Simulation summary

Zn3AgRh2 [Cmmm, #65] by r2SCAN => energy to release solid Zn 0.35 eV per Zn atom, mass fraction released as Zn in the first step 4.3 %